First-principles data

We ran DFT (PBEsol) on K2AgMnF6 (No. 225) and found that its ΔE_f is -2.32 eV atom⁻¹.
We ran DFT (PBEsol) on ordered Hf0.25Zr0.5Ti0.25O2 (No. 121) and found that its ΔE_f is -3.47 eV atom⁻¹.
We ran DFT (PBE) on WP (No. 109) (remark: doubtful: it includes the strain energy of another functional's geometry) and found that its ΔE_f is -0.37 eV atom⁻¹.
When HfTa2O6 (P-3m1) is calculated with DFT (PBEsol), the ΔE_f is -2.82 eV atom⁻¹.